Task: estimate the r2SCAN meta-GGA result for Na2Ti3O6 (C2/m) (element: Li).
Answer: calculated band gap after filling with lithium 0.54 eV

Q: What does r2SCAN meta-GGA give for LiTi2V2O6 (C2) (element: Li)?
A: The calculated band gap after filling with lithium is 0.33 eV.

Q: What does r2SCAN meta-GGA give for AlVMoO7 (Pnma)?
A: The calculated band gap after filling with lithium is 0.61 eV.

Task: estimate the r2SCAN+U result for CoAsO4 (I41md).
Answer: calculated band gap after filling with lithium 3.26 eV

Task: estimate the r2SCAN+U result for Cr2TiO8 (C2/m) (element: Li).
Answer: calculated band gap after filling with lithium 0.39 eV

Q: What does r2SCAN+U give for MgAlVO4 (P41) (element: Li)?
A: The calculated band gap after filling with lithium is 3.09 eV.

Task: estimate the r2SCAN+U result for LiNiVO4 (Imma) (element: Li).
Answer: calculated band gap after filling with lithium 1.34 eV

Q: What does r2SCAN+U give for CrAs2O7 (P21) (element: Li)?
A: The calculated band gap after filling with lithium is 3.15 eV.

Task: estimate the r2SCAN+U result for Li3Co2(PO4)(P2O7) (P1) (element: Li).
Answer: calculated band gap after filling with lithium 0.62 eV

Task: estimate the r2SCAN+rVV10 result for Li4PrZnSb3 (R3m) (element: Li) (remark: 4f levels left out).
Answer: calculated band gap after filling with lithium 0.00 eV

Q: What does r2SCAN+U give for VP2O7 (P21) (element: Li)?
A: The calculated band gap after filling with lithium is 1.70 eV.

Q: What does r2SCAN meta-GGA give for CuFeF6 (P42nm) (element: Li)?
A: The calculated band gap after filling with lithium is 1.06 eV.

Q: What does r2SCAN+U give for NiInF6 (P312) (element: Li)?
A: The calculated band gap after filling with lithium is 4.60 eV.

Q: What does r2SCAN+U give for Ni2Co3O8 (R-3m) (element: Li)?
A: The calculated band gap after filling with lithium is 1.06 eV.

Task: estimate the r2SCAN+U result for yavapaiite-type BaMo(PO4)2.
Answer: calculated band gap after filling with lithium 4.46 eV

Q: What does r2SCAN+U give for CdMoF6 (R-3)?
A: The calculated band gap after filling with lithium is 3.25 eV.

Task: estimate the r2SCAN+U result for gamma-MnO2 (C2/m).
Answer: calculated band gap after filling with lithium 0.67 eV